{"formula": "orthorhombic RbKPdS2", "sg": "Imm2", "xc": "r2SCAN+rVV10", "mean Bader charge on rubidium atoms [e]": 0.78, "mean Bader charge on potassium atoms [e]": 0.80, "mean Bader charge on palladium atoms [e]": 0.22, "mean Bader charge on sulfur atoms [e]": -0.90}
{"formula": "orthorhombic WMo5", "sg": "Cmmm", "xc": "r2SCAN", "unscreened Drude plasma energy [eV]": 7.82, "lowest bare plasma energy over all polarisations [eV]": 7.64, "lowest plasmon frequency [eV]": 11.08, "solar-weighted absorptance of an optically thick sample [%]": 34, "visible transmittance T_vis at a film thickness of 10 nm [%]": 14, "width of the energy range where the principal components of Re ε differ in sign [eV]": 0.00}
{"formula": "monoclinic CuCo2F9", "sg": "C2", "xc": "r2SCAN+U", "C11 [GPa]": 175, "C12 [GPa]": 55.6, "C13 [GPa]": 91.7, "C22 [GPa]": 165, "C23 [GPa]": 84.3, "C33 [GPa]": 137}
{"formula": "tetragonal Ca2Pt3AgAl4", "sg": "P-4m2", "xc": "r2SCAN", "B0 [GPa]": 103}
{"formula": "Sc4Au5Al", "sg": "P4/mmm", "xc": "r2SCAN", "density of states at the Fermi level [per eV per atom]": 0.58}
{"formula": "FeNiRhIr", "sg": "Pmm2", "xc": "r2SCAN", "mean Bader charge on iron atoms [e]": 0.71, "mean Bader charge on nickel atoms [e]": 0.25, "mean Bader charge on rhodium atoms [e]": -0.37, "mean Bader charge on iridium atoms [e]": -0.59}
{"formula": "hexagonal La2Pd6P3", "sg": "P-62m", "xc": "r2SCAN", "unscreened Drude plasma energy [eV]": 2.85, "lowest bare plasma energy over all polarisations [eV]": 2.67, "lowest plasmon frequency [eV]": 7.21, "solar-weighted absorptance of an optically thick sample [%]": 46, "visible transmittance T_vis at a film thickness of 10 nm [%]": 24, "width of the energy range where the principal components of Re ε differ in sign [eV]": 0.00}
{"formula": "monoclinic BaSr2F8", "sg": "Cm", "xc": "r2SCAN", "effective hole mass along a direction tilted 6° from the normal to the a–b plane [m_e]": 10, "hole eff. mass (b direction) [m_e]": 17}